indium-doped wurtzite Al$_{0.75}$Sc$_{0.25}$N (8.33% of cation sites), σ = 0, Al$_{32}$Sc$_{12}$In$_{4}$N$_{48}$ SQS (one configuration), homogeneous P reversal, wurtzite → h-BN-like → inverted wurtzite by DFT-PBEsol (remark: the same calculation in r2SCAN+rVV10 missed its lab check; real films switch at far lower fields) → intrinsic coercive field from the maximum slope of the switching path, forward 15.8 MV/cm, intrinsic coercive field for backward switching, from the steepest slope of the energy path 15.3 MV/cm
polar orthorhombic (Pca21) Hf0.5Zr0.5O2 with Si on 3.12% of the cation sites and uncompensated vacancies on 1.56% of the O sites, stress-free, one quasi-random Zr16Hf15SiO63 cell, uniform polarization reversal with oxygen crossing the cation planes, through Pbcm by DFT (LDA) (remark: the same calculation in r2SCAN+rVV10 missed its lab check; real films switch at far lower fields) → intrinsic coercive field from the maximum slope of the switching path, forward 16.7 MV/cm, intrinsic coercive field for backward switching, from the steepest slope of the energy path 16.1 MV/cm
wurtzite AlN, (0001) film at -2% biaxial strain, uniform polarization reversal through the layered hexagonal structure by r²SCAN+rVV10 (remark: this method missed its lab check; real films switch at far lower fields) → intrinsic coercive field from the maximum slope of the switching path, forward 48.5 MV/cm, intrinsic coercive field for backward switching, from the steepest slope of the energy path 48.5 MV/cm
lutetium-doped wurtzite GaN (33.3% of cation sites), σ = 0, Ga$_{32}$Lu$_{16}$N$_{48}$ SQS (one configuration), homogeneous P reversal, wurtzite → h-BN-like → inverted wurtzite by DFT (LDA) (remark: the same calculation in r2SCAN+rVV10 missed its lab check; real films switch at far lower fields) → intrinsic coercive field from the maximum slope of the switching path, forward 21.0 MV/cm, intrinsic coercive field for backward switching, from the steepest slope of the energy path 21.0 MV/cm
wurtzite GaN with Y on 8.33% of the cation sites, (0001) film at 0% biaxial strain, one quasi-random Ga44Y4N48 cell, uniform polarization reversal through the layered hexagonal structure by DFT-r2SCAN (remark: the same calculation in r2SCAN+rVV10 missed its lab check; real films switch at far lower fields) → intrinsic coercive field from the maximum slope of the switching path, forward 40.7 MV/cm, intrinsic coercive field for backward switching, from the steepest slope of the energy path 40.7 MV/cm
titanium-doped ZrO$_{2}$ in the polar Pca2_1 phase, Ti on 6.25% of cation sites, (001) epitaxial film, biaxial strain of -2%, alloy modelled by one Zr$_{30}$Ti$_{2}$O$_{64}$ SQS, spatially uniform switching by oxygen transit through the metal planes, via Pbcm by r²SCAN+rVV10 (remark: this method missed its lab check; real films switch at far lower fields) → intrinsic coercive field from the maximum slope of the switching path, forward 13.0 MV/cm, intrinsic coercive field for backward switching, from the steepest slope of the energy path 12.9 MV/cm
polar orthorhombic (Pca21) HfO2 with uncompensated vacancies on 1.56% of the O sites, (001) film at -2% biaxial strain, Hf32O63 cell, uniform polarization reversal with the polar and spacer layers swapping roles by DFT-PBEsol (remark: the same calculation in r2SCAN+rVV10 missed its lab check; real films switch at far lower fields) → intrinsic coercive field from the maximum slope of the switching path, forward 19.8 MV/cm, intrinsic coercive field for backward switching, from the steepest slope of the energy path 17.6 MV/cm
scandium-doped wurtzite GaN (33.3% of cation sites), (0001)-oriented film at 0% epitaxial strain, biaxial, one Ga$_{32}$Sc$_{16}$N$_{48}$ special quasirandom structure, uniform switching through the hexagonal layered (h-BN-type) phase by DFT (LDA) (remark: the same calculation in r2SCAN+rVV10 missed its lab check; real films switch at far lower fields) → intrinsic coercive field from the maximum slope of the switching path, forward 25.0 MV/cm, intrinsic coercive field for backward switching, from the steepest slope of the energy path 25.0 MV/cm
Pca2₁ ZrO$_{2}$ with 3.12% Nb on cation sites and 1.56% N on anion sites, mechanically free, single SQS configuration Zr$_{31}$NbO$_{63}$N, uniform polarization flip, spacer layers turn polar and polar layers turn into spacers by DFT-r2SCAN (remark: the same calculation in r2SCAN+rVV10 missed its lab check; another path to the same state is lower; real films switch at far lower fields) → intrinsic coercive field from the maximum slope of the switching path, forward 12.4 MV/cm, intrinsic coercive field for backward switching, from the steepest slope of the energy path 12.3 MV/cm
noncentrosymmetric orthorhombic Pca2₁ polymorph of ZrO$_{2}$, biaxial strain 0% in the (001) film plane, domain-wall-free polarization switching through the t-phase by r²SCAN+rVV10 (remark: this method missed its lab check; real films switch at far lower fields) → intrinsic coercive field from the maximum slope of the switching path, forward 11.1 MV/cm, intrinsic coercive field for backward switching, from the steepest slope of the energy path 10.9 MV/cm
La,Y-codoped polar orthorhombic (Pca2_1) ZrO$_{2}$ with La on 3.12% and Y on 3.12% of the cation sites and compensating vacancies on 1.56% of the O sites, σ = 0, Zr$_{30}$LaYO$_{63}$ SQS (one configuration), homogeneous P reversal through Pbcm, O anions traversing the metal planes by DFT (LDA) (remark: the same calculation in r2SCAN+rVV10 missed its lab check; real films switch at far lower fields) → intrinsic coercive field from the maximum slope of the switching path, forward 14.9 MV/cm, intrinsic coercive field for backward switching, from the steepest slope of the energy path 15.4 MV/cm
HfO$_{2}$ (polar orthorhombic Pca2₁) doped with Ca on 3.12% of the cation sublattice and charge-balanced by vacancies on 1.56% of O sites, film orientation (001), biaxial strain 0%, one Hf$_{31}$CaO$_{63}$ SQS, switching path: uniform, via tetragonal by DFT (LDA) (remark: the same calculation in r2SCAN+rVV10 missed its lab check; real films switch at far lower fields) → intrinsic coercive field from the maximum slope of the switching path, forward 14.0 MV/cm, intrinsic coercive field for backward switching, from the steepest slope of the energy path 11.9 MV/cm
ZrO$_{2}$ (polar orthorhombic Pca2₁) doped with Sb on 12.5% of the cation sublattice and charge-balanced by vacancies on 3.12% of O sites, zero stress, one Zr$_{28}$Sb$_{4}$O$_{62}$ SQS supercell, coherent switching path through the t-phase by r²SCAN+rVV10 (remark: this method missed its lab check; probably an upper bound; real films switch at far lower fields) → intrinsic coercive field from the maximum slope of the switching path, forward 10.7 MV/cm, intrinsic coercive field for backward switching, from the steepest slope of the energy path 4.0 MV/cm
Al/Ta co-substituted Pca2₁ ZrO$_{2}$ (Al on 6.25% of cation sites, Ta on 6.25% of cation sites), mechanically free, single SQS configuration Zr$_{28}$Al$_{2}$Ta$_{2}$O$_{64}$, uniform polarization flip, spacer layers turn polar and polar layers turn into spacers by DFT-PBEsol (remark: the same calculation in r2SCAN+rVV10 missed its lab check; another path to the same state is lower; real films switch at far lower fields) → intrinsic coercive field from the maximum slope of the switching path, forward 11.4 MV/cm, intrinsic coercive field for backward switching, from the steepest slope of the energy path 9.9 MV/cm
Zn/Ti co-substituted wurtzite GaN with cation-site fractions of 8.33% Zn and 8.33% Ti, σ = 0, Ga$_{40}$Zn$_{4}$Ti$_{4}$N$_{48}$ SQS (one configuration), homogeneous P reversal, wurtzite → h-BN-like → inverted wurtzite by DFT-PBEsol (remark: the same calculation in r2SCAN+rVV10 missed its lab check; real films switch at far lower fields) → intrinsic coercive field from the maximum slope of the switching path, forward 31.2 MV/cm, intrinsic coercive field for backward switching, from the steepest slope of the energy path 30.1 MV/cm
HfO$_{2}$ (polar orthorhombic Pca2₁) doped with Gd on 12.5% of the cation sublattice and charge-balanced by vacancies on 3.12% of O sites, zero stress, one Hf$_{28}$Gd$_{4}$O$_{62}$ SQS supercell, coherent switching path through the t-phase by r²SCAN+rVV10 (remark: this method missed its lab check; real films switch at far lower fields) → intrinsic coercive field from the maximum slope of the switching path, forward 9.8 MV/cm, intrinsic coercive field for backward switching, from the steepest slope of the energy path 2.1 MV/cm